[scalar-relativistic r2SCAN] neutral Pd atom interacting with a neutral Sn atom in vacuum, pair energy minus the sum of the isolated-atom energies, lowest state found (remark: not checked against measurements): interaction energy (0.8 Å apart) = 636.2 eV, interaction energy (0.9 Å apart) = 399.2 eV, interaction energy (1 Å apart) = 256.8 eV, interaction energy (1.1 Å apart) = 167.0 eV, interaction energy (1.2 Å apart) = 108.1 eV, interaction energy (1.3 Å apart) = 69.03 eV
[scalar-relativistic MP2] an isolated pair of neutral S and Mn atoms, lowest electronic state found, relative to the separate atoms (remark: not checked against measurements): interaction energy (1.8 Å apart) = -1.626 eV
[scalar-relativistic r2SCAN] neutral F atom interacting with a neutral In atom in vacuum, pair energy minus the sum of the isolated-atom energies, lowest state found (remark: not checked against measurements): interaction energy (1.1 Å apart) = 42.79 eV, interaction energy (1.2 Å apart) = 23.88 eV, interaction energy (1.3 Å apart) = 11.86 eV, interaction energy (1.4 Å apart) = 4.395 eV, interaction energy (1.5 Å apart) = -0.145 eV, interaction energy (1.6 Å apart) = -2.835 eV
[scalar-relativistic LDA] neutral Si atom interacting with a neutral Hg atom in vacuum, pair energy minus the sum of the isolated-atom energies, lowest state found (remark: not checked against measurements): interaction energy (2 Å apart) = -0.024 eV, interaction energy (2.2 Å apart) = -0.939 eV, interaction energy (2.4 Å apart) = -1.153 eV
[scalar-relativistic Hartree-Fock] neutral N atom interacting with a neutral Ir atom in vacuum, pair energy minus the sum of the isolated-atom energies, lowest state found (remark: not checked against measurements; lacks spin-orbit coupling, which matters here): interaction energy (1.4 Å apart) = 2.256 eV, interaction energy (1.5 Å apart) = 1.067 eV
[scalar-relativistic ωB97M-V] neutral Co atom interacting with a neutral W atom in vacuum, pair energy minus the sum of the isolated-atom energies, lowest state found (remark: not checked against measurements): interaction energy (0.7 Å apart) = 700.1 eV, interaction energy (0.8 Å apart) = 387.5 eV, interaction energy (0.9 Å apart) = 221.6 eV
[scalar-relativistic PBE0] neutral Mn atom interacting with a neutral Pb atom in vacuum, pair energy minus the sum of the isolated-atom energies, lowest state found (remark: not checked against measurements; lacks spin-orbit coupling, which matters here): interaction energy (1 Å apart) = 191.5 eV, interaction energy (1.1 Å apart) = 126.7 eV, interaction energy (1.2 Å apart) = 84.83 eV, interaction energy (1.3 Å apart) = 56.74 eV, interaction energy (1.4 Å apart) = 37.73 eV, interaction energy (1.5 Å apart) = 24.96 eV
[scalar-relativistic ωB97M-V] neutral Al atom interacting with a neutral Mo atom in vacuum, pair energy minus the sum of the isolated-atom energies, lowest state found (remark: not checked against measurements): interaction energy (1.8 Å apart) = 2.490 eV, interaction energy (2 Å apart) = 0.633 eV, interaction energy (2.2 Å apart) = -0.429 eV, interaction energy (2.4 Å apart) = -1.035 eV